Simulation summary

## TaGaOCl4, Br substituting for Cl in a sheet, 1 in 16
r²SCAN results
ionization potential (IP): 7.16 eV

## potassium hexafluoroarsenate (space group C2/m), (010) surface, film thickness 11.5 Å
r2SCAN+D4 results
ionization potential (IP): 9.91 eV

## Ge2 Sn1 (space group Cmcm), (001) surface, 3.4-Å-thick slab passivated with hydrogen
HSE results
ionization potential (IP): 4.58 eV

## CaBi2O4 (space group C2/m), (001) surface, 18.3 Å film
OFR2 results
ionization potential (IP): 5.52 eV